We ran r2SCAN on the 119Sn Mössbauer spectrum of Pd<sub>8</sub>Sn<sub>2</sub>Te (space group I4/mmm) and found that its isomer shift (IS) at the Sn site relative to CaSnO<sub>3</sub> or SnO<sub>2</sub> is 1.51 mm/s, its Sn Mössbauer ΔE<sub>Q</sub> is 0.26 mm/s, its tin electric field gradient (V<sub>zz</sub>) is -3.19 ×10²¹ V/m² and its asymmetry parameter η of the Sn EFG tensor is 0.00. We ran r2SCAN on the 119Sn Mössbauer spectrum of Ba<sub>4</sub>PdSn (space group C2/c) and found that its isomer shift (IS) at the Sn site relative to CaSnO<sub>3</sub> or SnO<sub>2</sub> is 1.97 mm/s, its Sn Mössbauer ΔE<sub>Q</sub> is -0.67 mm/s, its tin electric field gradient (V<sub>zz</sub>) is 7.77 ×10²¹ V/m² and its asymmetry parameter η of the Sn EFG tensor is 0.45.